First-principles data

* low-density non-crystalline InGaZnO₄ (mass density 4.75 g/cm³), O atom (bonded to 3 In at 2.06 to 2.18 Å), quenched sample no. 6, free of defects: LAK on r²SCAN geometries (remark: such values missed their lab check; a learned potential made the glass) ¹⁷O QCC (C_Q) 2.64 MHz